According to rev-vdW-DF2, IrTe$_{6}$Br$_{3}$ [R-3c, no. 167] (using the IrTe$_{6}$I$_{3}$ cell parameters) has a calculated smallest direct gap of 1.156 eV.